Calculated properties

We ran r2SCAN+rVV10//rev-vdW-DF2 on conversion of the ring species cyclo[C(CH3)CH2CH2CH2CH2CH]* to cyclo[C(CH3)CH2CH2CH2CHCH]* with release of H* onto Mo(110) (remark: not checked against measurements) and found that its reaction energy (each species adsorbed separately) is -0.63 eV.
When the reaction H2* → 2 H* on Ru(0001) precovered with 1.3 PhEt per nm² (1.59 nm² cell, PhEt: ethylbenzene) is calculated with rev-vdW-DF2 (remark: not checked against measurements), the reaction energy (each species adsorbed separately) is -0.69 eV.